Calculated properties

Within harmonic transition-state theory on rev-vdW-DF2, Cp ligand loss from Al(N(CH3)2)2(Cp)* to give Al(N(CH3)2)2* and adsorbed Cp on the Al/Ni-terminated (110) surface of NiAl (remark: this method missed its lab check on barriers) is found to have a log10 of the forward rate constant in s⁻¹ at 200 °C of 5.9, a log10 of the forward rate constant in s⁻¹ at 300 °C of 7.2, a log10 of the forward rate constant in s⁻¹ at 400 °C of 8.2, a log₁₀(k_−1/s⁻¹), reverse step, per site with θ = 1 for each reacting adsorbate, T = 300 °C of 5.7 and a log10 of the fraction of gas-phase collisions with the surface that lead to reaction at 300 °C of 0.0.
the reaction Ta(N(CH3)2)2(NH3)* → Ta(N(CH3)2)2* + NH3* on N-terminated ε-TaN(10-11) was studied in harmonic transition-state theory on rev-vdW-DF2 (remark: this method missed its lab check on barriers), where its log10 of the forward rate constant in s⁻¹ at 200 °C equals 6.8, its log10 of the forward rate constant in s⁻¹ at 300 °C equals 8.1, its log10 of the forward rate constant in s⁻¹ at 400 °C equals 9.1 and its log₁₀(k_−1/s⁻¹), reverse step, per site with θ = 1 for each reacting adsorbate, T = 300 °C equals 2.1.
CO* → C* + O* on Ru(10-15) was studied in harmonic transition-state theory on r2SCAN+rVV10//rev-vdW-DF2 (remark: the same calculation in rev-vdW-DF2 missed its lab check on barriers), where its log10 of the forward rate constant in s⁻¹ at 200 °C equals 3.0, its log10 of the forward rate constant in s⁻¹ at 300 °C equals 4.7, its log10 of the forward rate constant in s⁻¹ at 400 °C equals 5.9, its log₁₀(k_−1/s⁻¹), reverse step, per site with θ = 1 for each reacting adsorbate, T = 300 °C equals 1.0 and its log10 of the fraction of gas-phase collisions with the surface that lead to reaction at 300 °C equals 0.0.
the reaction C2H4* → CH2CH* + H* on Mo(321) was studied in harmonic transition-state theory on rev-vdW-DF2 (remark: this method missed its lab check on barriers), where its log10 of the forward rate constant in s⁻¹ at 200 °C equals 8.7, its log10 of the forward rate constant in s⁻¹ at 300 °C equals 9.5, its log10 of the forward rate constant in s⁻¹ at 400 °C equals 10.1, its log₁₀(k_−1/s⁻¹), reverse step, per site with θ = 1 for each reacting adsorbate, T = 300 °C equals 4.1 and its log10 of the fraction of gas-phase collisions with the surface that lead to reaction at 300 °C equals 0.0.
the step in which adsorbed CCHCHCCCH2CC and adsorbed O react to give adsorbed CCHCHCCCHCC and adsorbed OH on Ir(211) was studied in harmonic transition-state theory on r2SCAN+rVV10//rev-vdW-DF2 (remark: the same calculation in rev-vdW-DF2 missed its lab check on barriers), where its log10 of the forward rate constant in site⁻¹ s⁻¹ at 200 °C and unit coverages equals -5.2, its log10 of the forward rate constant in site⁻¹ s⁻¹ at 300 °C and unit coverages equals -2.2, its log10 of the forward rate constant in site⁻¹ s⁻¹ at 400 °C and unit coverages equals 0.0 and its log₁₀(k_−1/s⁻¹), reverse step, per site with θ = 1 for each reacting adsorbate, T = 300 °C equals -0.4.
Within harmonic transition-state theory on r2SCAN+rVV10//rev-vdW-DF2, Al(CH3CH(CH2)CH3)3Cl* + Ta(CH3)3Cl* → Al(CH3CH(CH2)CH3)2Cl* + Ta(CH3CH(CH2)CH3)(CH3)3Cl* on the Al-terminated Al3Ta(110) surface (remark: the same calculation in rev-vdW-DF2 missed its lab check on barriers) is found to have a log10 of the forward rate constant in site⁻¹ s⁻¹ at 200 °C and unit coverages of -16.0, a log10 of the forward rate constant in site⁻¹ s⁻¹ at 300 °C and unit coverages of -11.2 and a log10 of the forward rate constant in site⁻¹ s⁻¹ at 400 °C and unit coverages of -7.8.
Within harmonic transition-state theory on r2SCAN+rVV10//rev-vdW-DF2, the reaction CH2* → CH* + H* on Si-terminated tetragonal MoSi2(112) (remark: the same calculation in rev-vdW-DF2 missed its lab check on barriers) is found to have a log10 of the forward rate constant in s⁻¹ at 200 °C of 5.5, a log10 of the forward rate constant in s⁻¹ at 300 °C of 6.9 and a log10 of the forward rate constant in s⁻¹ at 400 °C of 7.8.
Within harmonic transition-state theory on optB88-vdW//rev-vdW-DF2, the reaction MoO2(NH3)Cl* → MoO2(NH3)* + Cl* on Mo/N-terminated β-Mo2N(001) (remark: the same calculation in rev-vdW-DF2 missed its lab check on barriers; the barrier may be too low, as DFT didn't follow the whole path) is found to have a log10 of the forward rate constant in s⁻¹ at 200 °C of 8.2, a log10 of the forward rate constant in s⁻¹ at 300 °C of 9.0, a log10 of the forward rate constant in s⁻¹ at 400 °C of 9.6 and a log₁₀(k_−1/s⁻¹), reverse step, per site with θ = 1 for each reacting adsorbate, T = 300 °C of 5.8.